Q: What does r²SCAN give for IrRu3V4 (Pmmm)?
A: The resistivity times mean free path along worst axis is 8.39 ×10⁻¹⁶ Ω m² and the spin polarisation of current is 43 %.

Q: What does r²SCAN give for AgGe2AsS6 (C2/c)?
A: The electron density of states mass is 1.3 m_e, the effective density of conduction states at 300 K is 3.5e+19 per cm³, the distance to the next conduction band is 0.13 eV, the hole mass is 0.94 m_e, the hole density of states mass is 1.6 m_e and the effective density of valence states at 300 K is 4.8e+19 per cm³.

Q: What does r²SCAN give for Ga6CoY (P4/mmm)?
A: The nearest neighbours (Ga–Ga) is 2.38 Å, the nearest neighbours (Co–Ga) is 2.43 Å and the nearest neighbours (Y–Ga) is 3.13 Å.

Task: estimate the r2SCAN+rVV10 result for NbNaOBr4 (C2).
Answer: electrons per atom (filled shells, Nb 4d) 2.9, band centre from the valence band top (filled shells, Nb 4d) -3.24 eV, electrons per atom (filled shells, O 2p) 4.7, band centre from the valence band top (filled shells, O 2p) -3.46 eV, electrons per atom (filled shells, Br 4p) 5.3 and band centre from the valence band top (filled shells, Br 4p) -1.45 eV

Q: What does r²SCAN give for Ga4AgCu3Ca2 (P-4m2)?
A: The mean Bader basin volume (Ca) is 14.0 Å³, the mean Bader basin volume (Cu) is 18.0 Å³, the mean Bader basin volume (Ag) is 21.7 Å³ and the mean Bader basin volume (Ga) is 19.2 Å³.

Q: What does r²SCAN give for IrTaTi2 (P4_2/mmc)?
A: The bulk modulus is 205 GPa.

Task: estimate the HSE result for VNi2S3 (P2_1/m).
Answer: sizes of the largest moments within atomic spheres (V) 1.34 μB, sizes of the largest moments within atomic spheres (Ni) 0.95 μB and sizes of the largest moments within atomic spheres (S) 0.22 μB

Task: estimate the r²SCAN result for CuCoSb (P4/nmm).
Answer: unscreened plasma energy of free electrons 4.90 eV, least unscreened plasma energy over polarisations 4.15 eV, lowest plasmon 15.66 eV, sunlight absorbed by an opaque piece 45 %, daylight through a 10 nm film 28 % and width of hyperbolic range 0.00 eV